Crystal  Symmetry  Case  Functional  Remark  Result
Si-N bond-breaking reaction in wet etching of silicon nitride (modeled as a Si(NHSiH₃)₂F-NHSiH₃ cluster) by aqueous OH⁻ with N(CH₃)₄⁺  -  3 extra explicit H2O, [preassociated etchant] = 1 M, associative mechanism  r2SCAN-D4/SMD//B3LYP-D4  this method missed its lab check; in ωB97M-V/SMD it lies below a neighboring minimum, so is no barrier from that side  relative Gibbs energy of TS2 (hydrogen transfer, 25 °C, separated reactants as zero) 1.7 kJ/mol
gas-phase reaction La(NH2)3 → La(NH2)2 + NH2  -  -  PBE0-D3(BJ)  not checked against measurements  bond dissociation enthalpy at 298 K 378.7 kJ/mol; entropy of reaction at 298 K and 1 bar 163 J/(mol K)
alpha-quartz SiO2  P3221  interstitial Na, net spin 0 μB at charge +1 and 1 μB at charge 0  HISS  one charge is never the lowest (negative U); one vibration describes it poorly; such values missed their lab check  HR factor, q = +1, starting at the q = 0 geometry 130; ħΩ (charge +1, +1/0 configuration coordinate) 25 meV; ħΩ (charge 0, +1/0 configuration coordinate) 29 meV; FWHM at 0 K of the luminescence from hole capture by a centre of charge 0 0.73 eV
Cr⁺ + OH⁻ ion-pair channel in electron collisions with gas-phase Cr(OH)  -  -  ωB97M-V//ωB97X-D3(BJ)  not checked against measurements  reaction threshold energy from thermochemistry at 0 K 8.71 eV
(0001)-oriented AlN whose top aluminum layer is 75% NH₂-capped and 25% NH₃-capped  -  etch step *Al + *NH2 + HCl(g) → *Al-Cl + NH3(g) (HCl turning NH2 into NH3), in-plane cell area of 1.00 nm²  r2SCAN+rVV10  one edge is a state of the slab's back; the polar slab has an unscreened field  position of the slab's highest filled level prior to reaction, with the vacuum level set to zero -5.24 eV; vacuum-referenced lowest unoccupied eigenvalue of the slab prior to the step -2.39 eV
beta-Ga2O3  C2/m  As on O's site, on the O site with 4 Ga neighbours at a mean 2.01 Å, net spin 1 μB at charge +4 and 0 μB at charge +3  HSE06  it has rearranged away from the named sites; one charge is never the lowest (negative U); an unsure charge correction; one vibration describes it poorly; such barriers missed their lab check, and real ones can be far lower  height of the crossing point above the initial-state minimum in the configuration coordinate diagram, electron capture at q = +4 0.40 eV; electron capture barrier from Marcus theory (initial charge state +4) 0.11 eV
gas-phase reaction ZrCl3(OiPr) → ZrCl3 + OiPr  -  -  PBE0-D3(BJ)  -  reactant Zr-O distance to the leaving group 1.859 angstrom; total Wiberg-Mayer bond order to the leaving ligand 1.20; relaxed force constant of the cleaved bond, before cleavage 468 N/m; total Bader charge of the departing ligand in the reactant complex -0.53 e; vertical bond dissociation energy, electronic energy only 518 kJ/mol
4H-silicon carbide  -  Cᵢ-Oᵢ, 4H polytype, charge +1, spin 1/2, about Cs symmetry, nucleus: O with 1 C at 1.46 Å and 2 Si at 1.67 to 1.74 Å, part of the defect, 2.18 Å from the atom with the most spin  HSE06  -  Fermi contact hyperfine coupling a_iso of ¹⁷O 2.40 MHz; anisotropic part b of the ¹⁷O hyperfine interaction (A∥ = a_iso + 2b) -0.39 MHz; ¹⁷O CQ 7.27 MHz; asymmetry of the EFG tensor 0.81; local spin population from Voronoi analysis 0.005 electrons; site-projected net spin of p character (PAW sphere) -0.001 electrons
gaseous AsH(vinyl)  -  name: hydrido(vinyl)arsenic  CCSD(T)//ωB97X-D3(BJ)  not checked against measurements  VIE 8.18 eV; adiabatic ionization energy 8.14 eV; vertical electron affinity (VEA) 1.17 eV; adiabatic EA 1.28 eV; vertical detachment energy of the anion 1.27 eV
InGaZnO₄ in the amorphous phase  -  Ga atom (bonded to 4 O at 1.81 to 1.87 Å) (the lower in coupling of 2 such), quenched sample no. 5, free of defects  HSE06 on r2SCAN geometries  such values missed their lab check; a learned potential made the glass  quadrupole interaction constant C_Q of the ⁷¹Ga nucleus 15.8 MHz
clean (110) surface of tungsten  -  dichlorobis(cyclopentadienyl)hafnium adsorbed on a full inhibitor layer of bis(dimethylamino)dimethylsilane (bound by SiMe2(NMe2)2 → SiC4H12N* + C2H6N*; 1.3 per nm²), 1.48 nm² supercell, gas pressure 10 Pa  transition-state theory on optB88-vdW//r2SCAN+rVV10  not checked against measurements; the inhibitors move aside, over an unknown barrier; with estimated vibrations  base-10 logarithm of the equilibrium fractional coverage of the intact adsorbate at 250 °C, without reactions -9.5
polar orthorhombic Hf₀.₅Zr₀.₅O₂ (space group Pca2_1) with 12.5% of the cations replaced by Y and 6.25% by W  -  zero stress, one Hf₁₃Zr₁₃Y₄W₂O₆₄ special quasirandom structure (SQS)  r2SCAN+rVV10  -  mass density 7.990 g/cm³; effective IR-active phonon frequency 294 cm^-1
polar orthorhombic (Pca21) Hf0.5Zr0.5O2 with Y on 6.25% of the cation sites, Ce on 3.12% of the cation sites and compensating vacancies on 1.56% of the O sites  -  stress-free, one quasi-random Zr15Hf14Y2CeO63 cell  r2SCAN  -  tr(ε^S)/3 (static, relative) 24.4; εaa(0) at fixed strain, a being the long axis 21.1; ε22^S (static) 25.7; clamped static relative permittivity along the polar axis c 26.3
vapor-phase elimination of atomic F from TeF₆ to give TeF₅  -  -  B2GP-PLYP-D3(BJ)//ωB97X-D3(BJ)  not checked against measurements  bond dissociation energy at 0 K 4.22 eV
Mo (molybdenum)  Im3̄m  N atoms randomly occupying interstitial sites, 3.0 defects per 100 lattice sites, static lattice, directionally averaged  PBEsol + Kubo-Greenwood  not checked against measurements  ρ0 19.3 μΩ·cm; ρ_res/c (c = defect concentration) 6.4 μΩ cm per % of sites
a Si dangling bond (backed by three N) near the interface of SiO2 on Si3N4 (model 2)  -  5.4 Å into the amorphous Si3N4 from interface 1  HSE06  one site in one model; the defect moves or rebonds away from this site; this method missed its lab check  thermodynamic transition level ε(+1/-1) relative to the valence band maximum of amorphous Si₃N₄ 1.55 eV; EC − Et (+1/-1, a-Si₃N₄) 2.89 eV; thermodynamic transition level ε(+1/-1) relative to the valence band maximum of amorphous SiO₂ 4.31 eV; EC − Et (+1/-1, a-SiO₂) 3.16 eV
YAuIn  P6̄2m  structure optimized with r2SCAN  PBEsol  -  mean Fermi velocity vF 5.43 ×10⁵ m/s
(0001) surface of β-Si₃N₄ terminated by NH₂ (6.0 nm⁻²) and NH (6.0 nm⁻²)  -  etch step (*N)2(*NH)Si(OCH3) + HF(g) → (*N)2(*NH)SiF + CH3OH(g) (HF replacing OCH3), in-plane cell area of 1.50 nm²  transition-state theory on HSE06-D3(BJ)//r2SCAN+rVV10 with a ωB97M-V cluster correction  r2SCAN+rVV10 missed its lab check on barriers  base-10 logarithm of the reaction rate in s⁻¹ per unoccupied site, starting from the gaseous reactant at 1 Torr and 25 °C -21.0; base-10 logarithm of the reaction rate in s⁻¹ per unoccupied site, starting from the gaseous reactant at 1 Torr and 250 °C -10.9; base-10 logarithm of the reaction rate in s⁻¹ per unoccupied site, starting from the gaseous reactant at 1 Torr and 600 °C -5.6; base-10 logarithm of the first-order rate constant in s⁻¹ for reaction of the adsorbed reactant at 25 °C -20.7; base-10 logarithm of the first-order rate constant in s⁻¹ for reaction of the adsorbed reactant at 250 °C -6.5; base-10 logarithm of the first-order rate constant in s⁻¹ for reaction of the adsorbed reactant at 600 °C 1.1
reaction 2 Rh(CH2CHCH2)(CO)2(g) + 9 AlH(CH3)2(g) → Rh2Al9(s) + 3 C2H2(g) + 4 CO(g) + 2 H2(g) + 9 CH3(g) + 9 CH4(g)  -  -  CCSD(T) with measured sublimation enthalpies and rev-vdW-DF2's formation energy of the solid  -  298 K reaction enthalpy 7.16 eV
Mg substituting for Al at the (112)[1-10] symmetric tilt grain boundary in θ-CuAl2  -  one solute atom per 0.83 nm²  RPBE  not checked against measurements  minimum segregation energy over all sites, relative to a substitutional site in bulk CuAl₂ (negative if bound) -0.36 eV
C-substituted Pca2₁ ZrO₂, 6.25% of cation sites  -  zero stress, one Zr₃₀C₂O₆₄ special quasirandom structure (SQS)  r2SCAN+rVV10  -  average QTAIM atomic charge of C 2.36 e; average QTAIM atomic charge of Zr 2.69 e; average QTAIM atomic charge of O -1.33 e
monoclinic (P21/c) Hf0.5Zr0.5O2 with Al on 6.25% of the cation sites, Ga on 6.25% of the cation sites and compensating vacancies on 3.12% of the O sites  -  stress-free, one quasi-random Hf14Zr14Al2Ga2O62 cell  LDA  -  tr(ε^S)/3 (static, relative) 17.7; smallest principal component of the clamped static dielectric tensor 15.4; intermediate principal static dielectric constant at constant strain 18.0; ε_max^S (static, largest principal value) 19.6
solid Mo(C2HF2N)(CO)5 (C2HF2N has SMILES [C-]#[N+]C(F)F)  -  hypothetical molecular crystal, P1̄, primitive cell containing 2 f.u., structure prototype: the Cr analog  rev-vdW-DF2  -  ρ 2.091 g/cm³; lowest optic mode frequency at the Brillouin-zone centre 29 cm^-1
CH₃C* on Al-terminated γ-TiAl(110)  -  A = 1.37 nm²  rev-vdW-DF2  not checked against measurements  integral formation energy per adsorbate at 0.7 nm⁻², CH₄(g)/H₂(g) references 1.45 eV; integral formation energy per adsorbate at 2.9 nm⁻², CH₄(g)/H₂(g) references 1.44 eV; integral formation energy per adsorbate at 4.4 nm⁻², CH₄(g)/H₂(g) references 1.60 eV; integral formation energy per adsorbate at 5.8 nm⁻², CH₄(g)/H₂(g) references 1.76 eV; integral formation energy per adsorbate at 7.3 nm⁻², CH₄(g)/H₂(g) references 1.89 eV
O vacancy near the amorphous SiO₂/amorphous InGaZnO₄ interface (model 2)  -  distance to interface 1 = 1.7 Å, in a-SiO₂, Si coordination number 2, EF − E_VBM(a-InGaZnO₄) = 0, μ from the O₂ molecule  HSE06  one site in one model; a nearby site is lower; a lower state of another sort isn't counted; includes a wider rearrangement of the stack; not converged with the cell's size; not checked against measurements  E_f (q = +1) 3.91 eV
perovskite CaTiO3 with 2 N for O and 1 O vacancy in 8 formula units  -  lowest arrangement found, stress-free, space group P1  PBEsol  not checked against measurements  minimum Γ-point optical phonon wavenumber (39-atom cell, without LO/TO splitting) 68 cm^-1; frequency of the highest zone-center optical mode (39 atoms per cell, no LO/TO splitting) 988 cm^-1
clean (110) surface of GaAs  -  Cl atom (bonded to Hf; one of 2 alike) of intact adsorbed HfCl4, coverage = 0.74/nm2  HSE06 ΔSCF on r2SCAN+rVV10 geometries  not checked against measurements  Cl 2p3/2 core-level shift with respect to Hf-bound Cl in gaseous HfCl₄ -2.39 eV
TiO₂ glass  -  reaction Ti-O + HF → Ti-F + H-O of one molecule with one Ti-O bond, single typical site: bond length 1.95 Å, Ti under attack with 6 O neighbors, departing O with 3 Ti neighbors and angles to the bond of 107° and 135°  PBE0-D3(BJ) on r2SCAN+rVV10 geometries  the same calculation in r2SCAN+rVV10 missed its lab check on reaction energies; a learned potential made the glass; other bonds change too; the search is unsure in glasses with a metal; the molecule splits at another bond first; the attacked bond doesn't fully break  E(product) − E(empty glass) − E(free molecule) 0.25 eV
GaP  F-43m  slip by 1/6[11-2] on (111), in the glide set, under 2% compressive biaxial strain in the plane  HSE06 on r2SCAN geometries  not checked against measurements  unstable stacking energy, atoms relaxed only perpendicular to the fault plane 1562 mJ/m²; γ-surface energy at the full slip vector, atoms relaxed only perpendicular to the slip plane 21.3 mJ/m²
yttrium-doped wurtzite GaN (50% of cation sites)  -  zero stress, one Ga₂₄Y₂₄N₄₈ special quasirandom structure (SQS)  LDA  not checked against measurements  longitudinal wave velocity along the c axis at constant electric displacement 6.11 km/s
amorphous indium gallium zinc oxide with an atomic ratio of In:Ga:Zn = 4:2:3  -  In atom (bonded to 5 O; 3.64 Å from the defect) at interstitial H (charge -1; as H on metal; nearest metals In at 1.8 Å, Ga at 2.3 Å, Ga at 2.7 Å, Zn at 2.8 Å and Zn at 3.0 Å)  r2SCAN  not checked against measurements; a learned potential made the glass; usually not the lowest form at this charge; without the cell's charged background, about 0.2 eV higher per unit of positive charge; with the core hole its sign may differ  initial-state In 1s core-level binding energy shift relative to the In average in the defect-free film 0.09 eV; initial-state chemical shift of the In 1s XPS binding energy from the same atom's defect-free value 0.04 eV
gaseous Nb(NEt2)  -  name: (diethylamido)niobium  PBE0-D3(BJ)//ωB97X-D3(BJ)  not checked against measurements  VIE 6.07 eV; IE_ad (rearranged cation structure) 5.69 eV; vertical electron affinity (VEA) 0.29 eV; adiabatic EA 0.36 eV; vertical detachment energy of the anion 0.38 eV